orthorhombic Fe6B2Si (Immm), manganese incorporated on the iron sublattice (Mn_Fe) (10-fold site), 1 out of 24 by HSEsol -> density of states within about 0.4 eV of the Fermi energy 0.318 states/eV per atom, electron spin polarization in an energy window around EF -32.67 %, total spin moment per cell 64.41 μB, maximum atom-resolved spin moment 3.447 μB
monoclinic Ta-Nb-Ru compound Ta2Nb3Ru5 (P2/m) by r2SCAN -> density of states within about 0.4 eV of the Fermi energy 0.558 states/eV per atom